Calculated properties

At the GGA-PBEsol level, Ti3N5 (P4/mmm, tetragonal) shows a volume of 10.3 Å³ per atom.
At the r²SCAN+rVV10 level, CsInO2 (Pbca, orthorhombic) shows a volume of 20.6 Å³ per atom.
At the HSE06+D3 level, AlTeBr (Pbca, orthorhombic) shows a volume of 31.3 Å³ per atom.
According to r²SCAN, BeB2 (P6/mmm) has a volume of 7.1 Å³ per atom.
At the r²SCAN level, VIrGe (F-43m, cubic) shows a volume of 16.2 Å³ per atom.
At the r²SCAN level, InGa3As4 (Pmn21, orthorhombic) shows a volume of 24.1 Å³ per atom.
According to r²SCAN, Nb3Si2B2 (Immm, orthorhombic) has a volume of 12.7 Å³ per atom.
According to PBE0, Cs3TaO4 (P-43m) has a volume of 27.7 Å³ per atom.
According to r²SCAN+rVV10, zinc tin nitride (ZnSnN2) (Pmc21, orthorhombic) has a volume of 13.4 Å³ per atom.
According to r²SCAN, HfZr2TiPt4 (P1, triclinic) has a volume of 18.3 Å³ per atom.
According to r²SCAN+rVV10, RbAgH3 (I4/mmm, tetragonal) has a volume of 15.0 Å³ per atom.
According to r²SCAN+rVV10, YBi6Sb4As3 (R3, rhombohedral) has a volume of 30.3 Å³ per atom.